Simulation summary

When CaZrIrO6 [P-31c] is calculated with DFT-r2SCAN, the volume per atom is 13.4 Å³/atom.
We ran r²SCAN+U on Ag2FeCrO4 [P-3m1] and found that its volume per atom is 12.2 Å³/atom.
When CsVO(SO₄)₂ [P2₁/c] is calculated with DFT-r2SCAN, the volume per atom is 15.8 Å³/atom.
When URhIn [P-62m] is calculated with DFT-r2SCAN, the volume per atom is 21.3 Å³/atom.
We ran r²SCAN+rVV10 on TlThBr₅ [Immm] and found that its volume per atom is 45.8 Å³/atom.
When Fe₆Zn₂Ga [C2/m] is calculated with DFT-r2SCAN, the volume per atom is 12.4 Å³/atom.
When Mg₂PSe [Cm] is calculated with DFT-r2SCAN, the volume per atom is 24.2 Å³/atom.
We ran DFT-r2SCAN on Y₄RhPd₃ [Pmm2] and found that its volume per atom is 22.0 Å³/atom.
We ran DFT-r2SCAN on BaLaIn₄ [F4̄3m] and found that its volume per atom is 28.9 Å³/atom.
When Ir₂FeAl [P4/mmm] is calculated with DFT-r2SCAN, the volume per atom is 13.4 Å³/atom.
We ran DFT-r2SCAN on Ti₄WIn₃ [P4/mmm] and found that its volume per atom is 18.3 Å³/atom.
When Rb3K(CO3)2 [P-3m1] is calculated with DFT-r2SCAN, the volume per atom is 17.8 Å³/atom.
When TiNbMn [I4mm] is calculated with DFT-r2SCAN, the volume per atom is 14.9 Å³/atom.
We ran DFT-r2SCAN on Hf₂Ru₅AlB₂ [P4/mbm] and found that its volume per atom is 13.2 Å³/atom.
We ran r²SCAN+rVV10 on C₁₄H₁₀ClN₃S₂ [P2₁] and found that its volume per atom is 11.1 Å³/atom.
We ran r²SCAN+U on CaYMn₂O₆ [Pmc2₁] and found that its volume per atom is 10.8 Å³/atom.